At the PBEsol level, OsO2Cl (P4/mmm) shows an E_f of -0.83 eV/atom. According to vdW-DF3-opt2, AlGeTe (R3̄m, rhombohedral) has a theoretical band gap of 0.36 eV. According to r2SCAN, KYNi3As3O (P4/nmm) has a volumetric mass density of 5.59 g/cm^3, an energy relative to the most stable decomposition products of 18 meV/atom, a cohesive energy of 4.52 eV/atom and an electronic DOS g(EF) of 0.46 per eV per atom. At the r2SCAN+rVV10 level, CsAsH₂ (Cmcm, orthorhombic) shows an orientation-averaged dn/dp of 64.11 10⁻³ per GPa, a maximum stress-optic constant C of 33.45 per TPa, a maximum acousto-optic figure of merit M2 for longitudinal waves of 143.93 10⁻¹⁵ s³/kg and a max. Brillouin FOM (n⁷p²/ρv) of 1376 10⁻⁹ m² s/kg. At the r2SCAN level, Zr₂CoP (Pmmn, orthorhombic) shows a volumetric mass density of 6.84 g/cm^3, an energy relative to the most stable decomposition products of -5 meV/atom, a cohesive energy of 5.85 eV/atom and an electronic DOS g(EF) of 0.52 per eV per atom. At the r2SCAN, of the electrons alone, at long wavelengths level, Cs₂ZrSnTe₄ (C2/c, monoclinic) shows a linear birefringence of 0.735 and an optical index n of 2.601. According to r2SCAN, fully quasi-harmonic, KNbS₂ (P6₃/mmc, hexagonal) has an orientationally averaged coefficient of linear thermal expansion αL at 300 K from fully quasiharmonic r²SCAN calculations of 10.5 ppm/K. At the r2SCAN level, RhHg₂ (P4/mmm, tetragonal) shows a theoretical band gap of 0.00 eV. According to isotropic Eliashberg theory in PBEsol, Li₂HgSn (Fm3̄m, cubic) has a Tc (isotropic Migdal–Eliashberg) of 3.4 K. According to r2SCAN+U, MnBr₂ (P3̄m1, trigonal) has a m*_DOS,e of 5.90 m_e, a minimum energy separation to the next conduction band for states near the CBM of 0.75 eV, a smallest principal value of the conduction-band effective mass tensor of 1.11 m_e, a splitting between the lowest and next conduction bands at the conduction band minimum of 0.90 eV, a hole DOS mass of 5.10 m_e and a smallest energy separation to the next band among states near the valence band maximum of 0.00 eV. According to r2SCAN, IrGaGe (F-43m) has a volumetric mass density of 10.83 g/cm^3, a cohesive energy of 4.91 eV/atom and an electronic DOS g(EF) of 0.55 per eV per atom. At the r2SCAN+rVV10 level, AgBiS₂ (R3̄m, rhombohedral) shows a volumetric mass density of 7.23 g/cm^3, an energy relative to the most stable decomposition products of -3 meV/atom and a cohesive energy of 3.30 eV/atom. In the lab, AgBiS2 (matildite, P-3m1) shows a density of 6.99 g/cm³ (calculated from X-ray cell). At the r2SCAN level, SrO2 (I4/mmm) shows a volumetric mass density of 4.76 g/cm^3 and a cohesive energy of 4.58 eV/atom. Experimentally, it has a density of 4.78 g/cm³ (tetragonal, 298 K). According to r2SCAN, PtS₂ (Pnnm, orthorhombic) has a net magnetic moment μ of 0.00 Bohr magnetons per atom. At the r2SCAN level, LaMgZn2 (Fm-3m) shows a net magnetic moment μ of 0.00 Bohr magnetons per atom. According to r2SCAN, LiNbO3-type ZnTiO₃ (R3c, rhombohedral) has an ion-clamped dielectric constant of 5.53, a frequency of the lowest-lying optic mode at the zone centre of 126 cm⁻¹ and a highest Γ-point phonon frequency including LO–TO splitting of 790 cm⁻¹.